DFT results

Q: What does optB88-vdW//r2SCAN+rVV10 give for the reaction MoCl5 → MoCl4* + Cl* at a full inhibitor layer of (dimethylamino)trimethylsilane (bound by SiMe3(NMe2) + H* → SiC3H9* + C2H7N; 2.5 per nm²), less one molecule per cell, on disordered RuO2/Ru(0001) with 3.8 OH nm⁻², a stand-in for ruthenium's native oxide (simulation cell cross-section 1.57 nm²) (remark: not checked against measurements; its electronic state is in doubt; one patch of a glass that a learned potential made)?
A: The transition-state energy (relative to the separated reactants) is -1.53 eV, the activation barrier (from the adsorbed state) is 0.23 eV, the shift of the transition-state energy by the inhibitor (inhibited less uninhibited surface, each at its best site) is 0.46 eV and the reaction energy (from the separated reactants to the adsorbed products) is -1.51 eV.

Task: estimate the ωB97M-V//ωB97X-D3(BJ) result for the exchange reaction NbF5(g) + SiH2Cl2(g) → NbClF4(g) + SiH2ClF(g).
Answer: Eckart tunneling factor at the highest transition state (100 °C) 1, Eckart tunneling factor at the highest transition state (200 °C) 1, Eckart tunneling factor at the highest transition state (300 °C) 1 and Eckart tunneling factor at the highest transition state (400 °C) 1

Q: What does HSE06 on r2SCAN geometries give for an O atom (bonded to 1 In and 3 Zn at 1.96 to 2.10 Å) in non-crystalline In–Ga–Zn oxide with [In]:[Ga]:[Zn] = 5:1:6 (pristine, quenched model 1) (remark: such values missed their lab check; a learned potential made the glass)?
A: The quadrupole coupling C_Q of ¹⁷O is 4.26 MHz.

Q: What does RPBE give for carbon at the coincidence-lattice interface between Ru(0001) and the Ta-terminated (0001) face of WC-type TaN (A = 1.01 nm² per solute, coincidence lattice of 16:13 surface meshes, azimuthal rotation 13.9°, TaN strained by 2.2% and 2.2%) (remark: not checked against measurements; an idealized interface, with no sites tried inside the TaN)?
A: The segregation energy from an interstitial site in bulk Ru (negative if bound) (most stable site) is -2.11 eV.

Q: What does scalar-relativistic LDA give for a pair of neutral N and Tc atoms in vacuum (CM-frame energies, classical scattering off the repulsive wall of the lowest electronic state found) (remark: not checked against measurements)?
A: The momentum-transfer cross section (at 100 eV) is 2.35 Å², the momentum-transfer cross section (at 300 eV) is 1.49 Å², the momentum-transfer cross section (at 1000 eV) is 0.741 Å² and the momentum-transfer cross section (at 3000 eV) is 0.331 Å².

Task: estimate the RPBE ΔSCF on r2SCAN+rVV10 geometries result for an N atom (bonded to 2 Ta of the surface) of reacted NF3 (split into N (on Ta) and 3 × F (on Ta)) on bare cubic TaN(100), distorted (coverage 0.65 per nm²) (remark: its lab check passed, but had no case like this; the thin slab distorts; the surface is metastable, as it has a lower form; the slab is probably too thin, so it may be 0.4 eV off; other products may be lower).
Answer: core-level N 1s binding energy (from the Fermi level, calibrated to one measured line) 396.42 eV and core-level N 1s binding-energy shift (relative to the substrate's own line) -2.03 eV

Task: estimate the LDA result for wurtzite AlN with Nd on 25% of the cation sites (stress-free, one quasi-random Al36Nd12N48 cell).
Answer: static permittivity perpendicular to c (at fixed strain) 11.88 and static permittivity along c (at fixed strain) 14.06

Q: What does transition-state theory on r2SCAN+rVV10 give for the reaction [C5H7O2]* + TiCl4 → Cl* + [C5H7O2]TiCl3* at a full inhibitor layer of acetylacetone (enol) (bound by Hacac → C5H7O2* + ½ H2; 3.4 per nm²), less one molecule per cell, on TiN(100) (clean surface) (1.78 nm² periodic slab, gas held at 10 Pa) (remark: not checked against measurements; from a constrained structure, not a true saddle; the adsorbed precursor is ionized, so this holds only at about one per cell; with estimated vibrations)?
A: The log10 of the prefactor of the reaction from the adsorbed state in s⁻¹ (250 °C) is 12.0 and the log10 of the rate constant of the reaction from the adsorbed state in s⁻¹ (250 °C) is 10.2.

Q: What does LAK on r2SCAN geometries give for an O atom (bonded to 4 In; 2.92 Å from the defect) (the higher in coupling of 2 such) at an O vacancy holding two H (charge +2; as one H on metal and a hydroxyl; the missing O was bonded to 3 In; nearest metals In at 1.8 Å, In at 2.2 Å, In at 2.3 Å, In at 3.7 Å and In at 3.7 Å) in a-InGaO (In:Ga = 3:1) (remark: such values missed their lab check; a learned potential made the glass)?
A: The quadrupole coupling C_Q of ¹⁷O is 3.30 MHz.

Task: estimate the ωB97M-V//ωB97X-D3(BJ) result for InH⁻ → H⁻ + In (gas phase) (remark: not checked against measurements).
Answer: dissociation energy at 0 K 1.98 eV

Task: estimate the HSE06 on r2SCAN geometries result for an In atom (bonded to 5 O; 3.87 Å from the defect) at interstitial H (charge -1; as H on metal; nearest metals Zn at 1.6 Å, Ga at 1.8 Å, Ga at 2.7 Å, In at 3.1 Å and Ga at 3.3 Å) in amorphous InGaZnO4 (remark: such values missed their lab check, which had only other elements; a learned potential made the glass; usually not the lowest form at this charge).
Answer: quadrupole coupling C_Q of ¹¹⁵In -196 MHz

Q: What does ωB97M-V//ωB97X-D3(BJ) give for the gas-phase reaction ZrOI⁻ → ZrO⁻ + I (remark: not checked against measurements; spin-contaminated)?
A: The dissociation energy at 0 K is 3.80 eV.